With r²SCAN, we obtain for Sn4TiS6 in No. 9 a clamped-ion permittivity ε∞ computed with the r2SCAN functional of 8.09.
Calculations on GaBO3 in No. 4 with r²SCAN yield a clamped-ion permittivity ε∞ computed with the r2SCAN functional of 3.02.